First-principles data

scandium hafnium tantalum oxide (ScHf₄TaO₁₂) (No. 18), (0 3 1) face by r²SCAN → adsorption energy of whole H2 in r2SCAN -0.24 eV
Ba₂Sr₄Hf₃O₁₀S₂ (No. 139) by a learned potential, harmonic, on a structure that the potential relaxed and DFT didn't → lowest optical phonon at Γ (negative if imaginary) by a learned potential 35 cm⁻¹, highest phonon at Γ without the LO shift by a learned potential 718 cm⁻¹, lowest phonon among the waves that double the cell (negative if imaginary) by a learned potential -83 cm⁻¹, most imaginary phonon (negative, or 0 if there is none) by a learned potential -83 cm⁻¹, top of the phonon spectrum by a learned potential 826 cm⁻¹
Hf2Pt2Cu2InAl (P-4m2), (201) surface by r²SCAN → surface energy 1.75 J/m²
hafnium tin sulfide (HfSnS₄) (No. 13) by HSE06+D3 → calculated band gap 1.31 eV
Ac2CoSi (R3m) by r2SCAN+rVV10 → exfoliation energy 61.9 meV/Å²
K7Nb8O24 (Pm-3m), (100) surface by r²SCAN → surface energy 0.95 J/m²
TlGd2CuO4 (P-3m1) by r2SCAN+U+rVV10 → net magnetic moment 0.00 μB per atom
NbSbO₅ (No. 9) by r²SCAN → volume 14.1 Å³ per atom